Simulation summary

## titanium silicocarbide (Ti₃SiC₂) (space group P6₃/mmc, #194), vacancy-mediated migration of zinc, on Si's site, paired with a vacancy of Si
r²SCAN results
remark: not checked against measurements
solute–vacancy binding energy (positive = attractive): -0.03 eV

## 2-atom Re nanocluster on the (101) face of α-cristobalite SiO₂ carrying 2.4 Me3SiO groups/nm² and 2.4 OH groups/nm², lowest form found, unreacted with the surface
r2SCAN+rVV10 results
remark: this method missed its lab check; may include a change of the surface itself; an atom lies within the surface; rests on an intact structure that is metastable against reacting with the surface
formation energy per atom relative to the bulk metal: 5.70 eV
Eb/n relative to isolated gas-phase atoms (positive = bound): 2.26 eV